First-principles data

The (001) surface plane of CsKO (C2/m) (slab thickness = 13.5 Å) was studied in GAM, where its electron affinity (EA) equals 1.67 eV.
FeMn5Pt4 (Amm2) was studied in PET-OMat-S (machine-learned potential) (remark: doubtful: it relaxed to a cell whose proportions differ from the given one's by over 8%), where its largest normal-mode wavenumber at the simulation cell's Brillouin-zone center equals 266.9 cm^-1.
Mn4FeAl5 (P4/mmm) was studied in MACE-MPA-0 (machine-learned potential), where its bulk elastic modulus equals 136 GPa.
Within DFT (r2SCAN), Rh₂CuAgAl₈ (P-1) (remark: doubtful) is found to have an electronic DOS in a window of about ±0.4 eV centered on the Fermi energy of 0.254 states/eV per atom.
Pd₆Au₅Ag (P2/m) was studied in DFT (PBEsol) (remark: without LO-TO splitting), where its highest optical phonon frequency at Γ equals 199 cm^-1.
The (110) surface plane of Sn₂Zr₃Se₈ (C2/m) (slab thickness = 20.0 Å) was studied in HISS, where its VBM depth below vacuum equals 5.84 eV.
Within hybrid DFT (HSE06), a Lu atom occupying a Sc lattice site (Lu_Sc) in 2H-ScCuO₂ (P6₃/mmc) (5.56% Lu doping) is found to have a length of lattice vector a of 3.236 Å, a cell length c of 11.37 Å, an average distance from the dopant site to its 6 nearest neighbors of 2.206 Å and a relative change in volume per atom of 0.801 %.
HfZrTi₄N₆ (Cm) was studied in DFT (r2SCAN), where its Hf–neighbour distance averaged over the 6 closest atoms equals 2.192 Å and its Zr–neighbour distance averaged over the 6 closest atoms equals 2.214 Å.
Neutral Ti on the In site (Ti_In) in Ti₃In (Fm-3m) (32-atom cell, Ti-rich growth conditions) was studied in r²SCAN+D3(BJ) (remark: doubtful: it includes the strain energy of another functional's geometry), where its energy of formation equals 0.19 eV.
A neutral Te vacancy (next to 3 Hf) in a sheet of Hf2TiTe6 (27-atom cell) was studied in hybrid DFT (HSE06), where its workfunction equals 4.55 eV.
Mg2GaIn3O8 (R3m) was studied in hybrid DFT (HSE06), where its mean atomic volume equals 12.0 Å³/atom.
In₄AlSb₅ (I-4m2) was studied in DFT (PBEsol), where its mean atomic volume equals 33.5 Å³/atom.
Within DFT (r2SCAN), the (100) surface plane of Zr₂CoGe (P2₁/m) (slab thickness = 10.1 Å) is found to have an average nearest-neighbor distance of 2.534 Å, a slab thickness between the outermost nuclei of 7.701 Å and a shortest interatomic contact of 2.413 Å.
A neutral Se vacancy defect (Vac_Se) (site 3 of 4) in Hf₃Se₄Te₂ (P3m1) (36-atom supercell) was studied in rVV10, where its electronic DOS in a window of about ±0.4 eV centered on the Fermi energy equals 0.341 states/eV per atom.
The (010) surface plane of MgCdSeTe (Cc) (slab thickness = 4.4 Å) was studied in PET-MAD-S 1.6 (machine-learned potential), where its specific surface energy equals 0.30 J m-2.
Within MGGAC, the (110) surface plane of TaNi₂Al (Fm-3m) (slab thickness = 10.5 Å) is found to have an electronic DOS in a window of about ±0.2 eV centered on the Fermi energy of 0.581 states/eV per atom.